Calculated properties

| Crystal | Case | Method | Remark | Result |
|---|---|---|---|---|
| amorphous Si3N4 with 4.3 NH2 and 4.3 NH per nm² | reaction [C5H7O2]* + Mo(PhEt)2 → [C5H7O2]Mo(PhEt)* + PhEt (Mo(PhEt)2 = bis(ethylbenzene)molybdenum) at a full inhibitor layer of acetylacetone (enol) (bound by Hacac + NH2* → C5H7O2* + NH3; 3.4 per nm²), 1.16 nm² cell, gas at 10 Pa | transition-state theory on r2SCAN+rVV10 | not checked against measurements; from a constrained structure, not a true saddle; its edge-sharing tetrahedra may be unusually reactive; one patch of a glass that a learned potential made; the products lie above the transition state; the slab has a lower form; with estimated vibrations | k_B T² d ln k/dT for the reaction from the adsorbed state at 250 °C 1.88 eV; log₁₀ of the Arrhenius prefactor for the surface reaction starting from the adsorbed state, in s⁻¹, at 250 °C 11.6; log10 k_fwd (k_fwd in s⁻¹, adsorbed reactant) at 250 °C -6.5; log10 of the reaction probability per surface collision at 250 °C -17.9 |
| amorphous HfO₂ film surface with an areal OH density of 6.7/nm² | reaction [C4H10N]* + HfCp(NMe2)3 → NMe2* + [C4H10N]Hf(C5H5)(NMe2)2 (HfCp(NMe2)3 = (cyclopentadienyl)tris(dimethylamido)hafnium) at a full inhibitor layer of butylamine (bound by BuNH2 + OH* → C4H10N* + H2O; 4.2 per nm²), less one molecule per cell,, surface cell area 1.19 nm², p = 10 Pa | transition-state theory on HSE06-D3(BJ)//r2SCAN+rVV10 | not checked against measurements; from a constrained structure, not a true saddle; one patch of a glass that a learned potential made; the constraint may raise the top; with estimated vibrations | k_B T² d ln k/dT for the reaction from the adsorbed state at 250 °C 1.46 eV; log10 k_fwd (k_fwd in s⁻¹, adsorbed reactant) at 250 °C -6.0; log10 of the reaction probability per surface collision at 250 °C -18.0 |
| amorphous SiO₂ film surface with an areal OH density of 4.1/nm² | reaction O-H* + Hf(NEtMe)4 → O-Hf(NEtMe)3* + HNEtMe (Hf(NEtMe)4 = tetrakis(ethylmethylamido)hafnium) at a full inhibitor layer of bis(dimethylamino)dimethylsilane (bound by SiMe2(NMe2)2 + H* → SiC4H12N* + C2H7N; 2.1 per nm²), less one molecule per cell,, surface cell area 1.45 nm², p = 10 Pa | transition-state theory on ωB97M-V//r2SCAN+rVV10 | not checked against measurements; one patch of a glass that a learned potential made; the reference layer relaxed to a lower form; the slab has a lower form; with estimated vibrations | k_B T² d ln k/dT for the reaction from the adsorbed state at 250 °C 0.22 eV; log10 k_fwd (k_fwd in s⁻¹, adsorbed reactant) at 250 °C 11.1; log10 of the reverse rate constant in s⁻¹ at 250 °C 1.2; base-10 logarithm of the product desorption rate constant in s⁻¹ at 250 °C 12.8; log10 of the reaction probability per surface collision at 250 °C -0.8 |
| amorphous Al₂O₃ film surface with an areal OH density of 7.2/nm² | reaction [C5H7O2]* + HfCl4 → Cl* + [C5H7O2]HfCl3* at a full inhibitor layer of acetylacetone (enol) (bound by Hacac + OH* → C5H7O2* + H2O; 3.6 per nm²), surface cell area 1.11 nm², p = 10 Pa | transition-state theory on HSE06-D3(BJ)//r2SCAN+rVV10 | not checked against measurements; an unconfirmed saddle; one patch of a glass that a learned potential made; the slab has a lower form; with estimated vibrations | k_B T² d ln k/dT for the reaction from the adsorbed state at 250 °C 1.42 eV; log10 k_fwd (k_fwd in s⁻¹, adsorbed reactant) at 250 °C -0.6; log10 of the reaction probability per surface collision at 250 °C -2.2 |
| bare TiN(100) slab | reaction Hf(OiPr)4 → C12H27HfO4* + H* (by C-H scission, on the surface's metal atoms; Hf(OiPr)4 = tetraisopropoxohafnium), surface cell area 1.78 nm², p = 10 Pa | transition-state theory on optB88-vdW//r2SCAN+rVV10 | r2SCAN+rVV10 missed its lab check on sticking probabilities | k_B T² d ln k/dT for the reaction from the adsorbed state at 250 °C 1.69 eV; log10 k_fwd (k_fwd in s⁻¹, adsorbed reactant) at 250 °C -3.8; log10 of the reverse rate constant in s⁻¹ at 250 °C 3.5; log10 of the reaction probability per surface collision at 250 °C 0.0 |
| m-ZrO₂(1̄11) hydroxylated with 4.5 bridging OH nm⁻² | reaction O-H* + Hf(NMe2)4 → O-Hf(NMe2)3* + HNMe2 (Hf(NMe2)4 = tetrakis(dimethylamido)hafnium) at a full inhibitor layer of trimethoxy(propyl)silane (bound by Si(nPr)(OMe)3 + H* → SiC5H13O2* + CH4O; 2.3 per nm²), surface cell area 1.33 nm², p = 10 Pa | transition-state theory on HSE06-D3(BJ)//r2SCAN+rVV10 | not checked against measurements; from a constrained structure, not a true saddle; with estimated vibrations | k_B T² d ln k/dT for the reaction from the adsorbed state at 250 °C 3.85 eV; log10 k_fwd (k_fwd in s⁻¹, adsorbed reactant) at 250 °C -30.0; log10 of the reaction probability per surface collision at 250 °C -42.9 |
| clean platinum (111) surface | reaction Hf(NMe2)4 → C8H23HfN4* + H* (by C-H scission; Hf(NMe2)4 = tetrakis(dimethylamido)hafnium) at a full inhibitor layer of bis(dimethylamino)dimethylsilane (bound by SiMe2(NMe2)2 → SiC6H17N2* + ½ H2; 1.2 per nm²), less one molecule per cell,, surface cell area 1.67 nm², p = 10 Pa | transition-state theory on rev-vdW-DF2//r2SCAN+rVV10 | not checked against measurements; with estimated vibrations | k_B T² d ln k/dT for the reaction from the adsorbed state at 250 °C 0.97 eV; log10 k_fwd (k_fwd in s⁻¹, adsorbed reactant) at 250 °C 3.8; log10 of the reverse rate constant in s⁻¹ at 250 °C 2.3; log10 of the reaction probability per surface collision at 250 °C 0.0 |
| clean ruthenium (0001) surface | reaction HfCp(NMe2)3 → C11H22HfN3* + H* (by C-H scission; HfCp(NMe2)3 = (cyclopentadienyl)tris(dimethylamido)hafnium) at a full inhibitor layer of benzenethiol (bound by PhSH → C6H5* + S* + ½ H2; 1.9 per nm²), surface cell area 1.57 nm², p = 10 Pa | transition-state theory on r2SCAN+rVV10 | not checked against measurements; the inhibitors move aside, over an unknown barrier; with estimated vibrations | k_B T² d ln k/dT for the reaction from the adsorbed state at 250 °C 1.92 eV; log₁₀ of the Arrhenius prefactor for the surface reaction starting from the adsorbed state, in s⁻¹, at 250 °C 8.4; log10 k_fwd (k_fwd in s⁻¹, adsorbed reactant) at 250 °C -10.2; log10 of the reaction probability per surface collision at 250 °C -21.2 |
| bare W(110) | reaction Mo(PhEt)2 → C16H19Mo* + H* (by C-H scission; Mo(PhEt)2 = bis(ethylbenzene)molybdenum) at a full inhibitor layer of trimethoxy(propyl)silane (bound by Si(nPr)(OMe)3 → SiC5H13O2* + CH2O* + ½ H2; 2.0 per nm²), 1.48 nm² cell, gas at 10 Pa | transition-state theory on r2SCAN+rVV10 | not checked against measurements; the inhibitors move aside, over an unknown barrier; with estimated vibrations | k_B T² d ln k/dT for the reaction from the adsorbed state at 250 °C 1.92 eV; log₁₀ of the Arrhenius prefactor for the surface reaction starting from the adsorbed state, in s⁻¹, at 250 °C 11.6; log10 k_fwd (k_fwd in s⁻¹, adsorbed reactant) at 250 °C -6.9; log10 of the reverse rate constant in s⁻¹ at 250 °C 7.0; log10 of the reaction probability per surface collision at 250 °C -18.0 |
| bare TiC(100) | reaction SiMe3(NMe2) → SiMe3* + NMe2* (SiMe3(NMe2) = (dimethylamino)trimethylsilane), 1.21 nm² cell, gas at 10 Pa | transition-state theory on optB88-vdW//r2SCAN+rVV10 | r2SCAN+rVV10 missed its lab check on sticking probabilities | k_B T² d ln k/dT for the reaction from the adsorbed state at 250 °C 1.46 eV; log10 k_fwd (k_fwd in s⁻¹, adsorbed reactant) at 250 °C -3.2; log10 of the reverse rate constant in s⁻¹ at 250 °C -0.7; log10 of the forward turnover frequency in s⁻¹ at 250 °C, neglecting the reverse reaction -8.4 |
| amorphous Ta₂O₅ film surface with an areal OH density of 4.7/nm² | reaction [C2H5O]* + MoO2Cl2 → Cl* + [C2H5O]MoO2Cl at a full inhibitor layer of ethanol (bound by EtOH + OH* → C2H5O* + H2O; 4.7 per nm²), surface cell area 1.27 nm², p = 10 Pa | transition-state theory on r2SCAN+rVV10 | not checked against measurements; from a constrained structure, not a true saddle; one patch of a glass that a learned potential made; the products lie above the transition state; the slab has a lower form; with estimated vibrations | k_B T² d ln k/dT for the reaction from the adsorbed state at 400 °C 0.34 eV; log₁₀ of the Arrhenius prefactor for the surface reaction starting from the adsorbed state, in s⁻¹, at 400 °C 13.2; log10 k_fwd (k_fwd in s⁻¹, adsorbed reactant) at 400 °C 10.7; log10 of the reaction probability per surface collision at 400 °C -1.7 |
| amorphous Si2N2O with 1.7 NH2, 3.4 OH and 3.4 NH per nm² | reaction N-H* + Ru(EtCp)2 → N-Ru(EtCp)* + EtCpH (Ru(EtCp)2 = bis(ethylcyclopentadienyl)ruthenium), 1.18 nm² cell, gas at 10 Pa | transition-state theory on HSE06-D3(BJ)//r2SCAN+rVV10 | r2SCAN+rVV10 missed its lab check on sticking probabilities; its edge-sharing tetrahedra may be unusually reactive; one patch of a glass that a learned potential made; the slab has a lower form; with estimated vibrations | k_B T² d ln k/dT for the reaction from the adsorbed state at 250 °C 2.30 eV; log10 k_fwd (k_fwd in s⁻¹, adsorbed reactant) at 250 °C -10.2; log10 of the reverse rate constant in s⁻¹ at 250 °C 8.7; log10 of the reaction probability per surface collision at 250 °C -19.3 |